Computed values

Q: What does LDA on r2SCAN+rVV10 geometries give for an m-HfO2 (100) slab in vacuum (P21/c, 6 cation layers) (with 3 H2O taken up on each face per 27 Å² cell) (remark: the same calculation in r2SCAN+rVV10 missed its lab check)?
A: The surface energy σ (mean of both faces, relative to the crystal and free H2O at 0 K) is -0.96 J m-2 and the E_ads per H2O on the clean slab (negative if exothermic) is -1.694 eV.

Q: What does r2SCAN+rVV10//rev-vdW-DF2 give for the (130) surface of ZrSi2 (zirconium silicide) [Cmcm] (outer planes as cut: Si/Zr/Si/Si at depths of 0.0/0.1/0.3/1.7 Å, axes: 3.7 × 14.8 × 3.7 Å) (remark: not checked against measurements)?
A: The surface energy σ is 2.71 J m-2.

Task: estimate the one-shot HSE06 on r2SCAN+rVV10 orbitals and geometries result for a free-standing ZrO2 slab (parent phase: tetragonal P42/nmc, orientation: (100), cation layers: 8) (indexed on a 3.6 × 3.6 × 5.2 Å cell, with 3 NH3 taken up on each face per 37 Å² cell) (remark: not checked against measurements).
Answer: surface energy σ (mean of both faces, relative to the crystal and free NH3 at 0 K) 0.38 J m-2, total energy referenced to the bulk monoclinic (P21/c) crystal and isolated NH3 molecules at T = 0 K 208.3 meV per cation and ΔE_bulk of the parent phase relative to the m-phase (P21/c) 96.6 meV per cation

Task: estimate the LDA on rescaled PBEsol geometries result for the (113) surface of CoSi2 (cobalt silicide) (fluorite structure, unreconstructed, terrace ending in a whole Si-Co-Si layer, vicinal to (111), third lowest-energy edge termination in PBEsol at midway chemical potentials, whose least coordinated atom is Co with 4 neighbours, with 1 fewer Si atom per period than the crystal and its terraces would have) (remark: not checked against measurements).
Answer: surface energy σ (chemical potentials midway between the pure elements' limits) 2.73 J m-2

Task: estimate the one-shot HSE06 on r2SCAN+rVV10 orbitals and geometries result for a free-standing Hf0.5Zr0.5O2 slab (parent phase: tetragonal P42/nmc, orientation: (001), cation layers: 6) (indexed on a 3.6 × 3.6 × 5.2 Å cell, Hf and Zr in alternate planes, with 2 H2O taken up on each face per 26 Å² cell) (remark: the same calculation in r2SCAN+rVV10 missed its lab check; it may have no barrier to the lower form; only metastable).
Answer: surface energy σ (mean of both faces, relative to the crystal and free H2O at 0 K) -0.06 J m-2 and E_ads per H2O on the clean slab (negative if exothermic) -1.088 eV

Q: What does LDA on rescaled PBEsol geometries give for the (3 2 -1) surface of MoSi2 (C11b structure, unreconstructed, vicinal to (110), second lowest-energy edge termination in PBEsol at midway chemical potentials, whose least coordinated atom is Si with 5 neighbours, with 1 more Si atom per period than the crystal and its terraces would have) (remark: not checked against measurements)?
A: The surface energy σ (chemical potentials midway between the pure elements' limits) is 2.72 J m-2.

Q: What does r2SCAN+rVV10 give for a free-standing (101) film of 6 cation layers cut from rutile (P42/mnm) GeO2 (2×1 cell, with 2 HCl taken up on each face per 46 Å² cell) (remark: not checked against measurements)?
A: The surface energy σ (mean of both faces, relative to the crystal and free HCl at 0 K) is 0.86 J m-2, the total energy referenced to the bulk P42/mnm rutile phase and isolated HCl molecules (T = 0 K) is 208.3 meV per cation and the E_ads per HCl on the clean slab (negative if exothermic) is -1.735 eV.

Task: estimate the r2SCAN+rVV10//rev-vdW-DF2 result for an intermetallic CuAl2(301) slab [I4/mcm] (outer planes as cut: Cu/Al/Al/Cu at depths of 0.0/0.4/0.5/0.9 Å, axes: 6.0 × 6.0 × 4.9 Å) (remark: not checked against measurements; in this method the crystal is unstable against its neighbouring phases).
Answer: surface energy σ (at mid-range chemical potentials) 1.66 J m-2